Simulation summary

ZrPdNi2Si4 (Pm, #6) (+4.5% biaxial strain in the (001) plane, other dimensions held) was studied in DFT (PBEsol), where its average DOS within approximately ±0.4 eV of the Fermi level equals 0.464 states/eV per atom, its E(ε) − E(0) equals 54.82 meV atom⁻¹ and its ⟨σ_∥⟩ (tension positive) equals 12.47 GPa.

TaW3Mo2N6 (P3m1, #156) was studied in SCAN, where its average DOS within approximately ±0.4 eV of the Fermi level equals 0.486 states/eV per atom.

Within r2SCAN+D3(BJ), ZnCuIn4O8 (F-43m) is found to have an average DOS within approximately ±0.4 eV of the Fermi level of 0.228 states/eV per atom, a spin polarization P close to the Fermi level of -96.51 % and a largest single-site spin moment (m_max) of 0.629 Bohr magnetons.

Within PBE+D3(BJ), Ag3CuIn8 (C222, #21) (-2.4% uniaxial strain along [100], other dimensions held) is found to have an average DOS within approximately ±0.4 eV of the Fermi level of 0.360 states/eV per atom.

Within DFT (PBEsol), Si5C7 (Cm, #8) (+1% biaxial strain in the (010) plane, other dimensions held) is found to have an average DOS within approximately ±0.4 eV of the Fermi level of 0.102 states/eV per atom, an E(ε) − E(0) of 2.767 meV atom⁻¹ and a ⟨σ_∥⟩ (tension positive) of 4.037 GPa.

Within r2SCAN meta-GGA, orthorhombic TiNiSi (Pnma, #62) is found to have an average DOS within approximately ±0.4 eV of the Fermi level of 0.477 states/eV per atom.

Zr3Mo2Si3 (P63/mcm) (on the lattice of Zr3Ti2Si3) was studied in DFT (PBEsol), where its average DOS within approximately ±0.4 eV of the Fermi level equals 0.584 states/eV per atom.

Bi3Te2O (P-3m1, #164) was studied in r2SCAN+D3(BJ)-ATM, where its average DOS within approximately ±0.4 eV of the Fermi level equals 0.332 states/eV per atom.

Within r2SCAN meta-GGA, ordered Zr0.75Ti0.25Zn2 (R3m, #160) (+1.5% uniaxial strain along [0001]) is found to have an average DOS within approximately ±0.4 eV of the Fermi level of 0.968 states/eV per atom, an E(ε) − E(0) of 1.514 meV atom⁻¹ and a uniaxial stress (tension positive) of 2.219 GPa.

W5MoN6 (Imm2, #44) was studied in r2SCAN meta-GGA, where its average DOS within approximately ±0.4 eV of the Fermi level equals 0.383 states/eV per atom.

Mo5B2Si (I4/mcm) (at 5 GPa) was studied in WC, where its average DOS within approximately ±0.4 eV of the Fermi level equals 0.602 states/eV per atom.

Within PBE+D3(BJ), Hf3SnSe8 (P-3m1, #164) (on the lattice of Hf3SnS8) is found to have an average DOS within approximately ±0.4 eV of the Fermi level of 0.155 states/eV per atom.

Within rev-vdW-DF2, TaMo3S4Se4 (P3m1, #156) is found to have an average DOS within approximately ±0.4 eV of the Fermi level of 0.201 states/eV per atom.

AsAl3B4N8 (Pmm2, #25) was studied in DFT-LDA, where its average DOS within approximately ±0.4 eV of the Fermi level equals 0.268 states/eV per atom.

Within rev-vdW-DF2, WSnS4 (Imma, #74) (+1% uniaxial strain along [010], other dimensions held) is found to have an average DOS within approximately ±0.4 eV of the Fermi level of 0.396 states/eV per atom.

Within r2SCAN meta-GGA, Ti3V2Ge3 (P6_3/mcm, #193) (+1.6% uniaxial strain along [0001]) is found to have an average DOS within approximately ±0.4 eV of the Fermi level of 0.685 states/eV per atom, an E(ε) − E(0) of 3.820 meV atom⁻¹ and a uniaxial stress (tension positive) of 5.167 GPa.